First-principles data

The initial uptake of pentakis(dimethylamido)tantalum after the inhibitor butanethiol (100 Pa; a full layer wherever it stays) on bare Cu(111) versus methylated amorphous SiO2 (a model of SiOCH), with 2.8 Si-CH3 and 1.4 OH per nm² (precursor at 10 Pa) was studied in transition-state theory on rev-vdW-DF2//r²SCAN+rVV10 (no better than guessing on published processes) (remark: this method missed its lab check on sticking probabilities; first steps on ideal surfaces, not a film's selectivity; one patch of a glass that a learned potential made; the limits are for a further step that takes 1 s or no time; the slab may have a lower form; this approach missed its lab check on selectivity; uptake on Cu(111) is rough), where its lower limit of log10 of the uptake rate on Cu(111) over that on SiOCH (150 °C) equals -44.9, its lower limit of log10 of the uptake rate on Cu(111) over that on SiOCH (250 °C) equals -39.9, its upper limit of log10 of the uptake rate on Cu(111) over that on SiOCH (150 °C) equals -35.0 and its upper limit of log10 of the uptake rate on Cu(111) over that on SiOCH (250 °C) equals -29.4.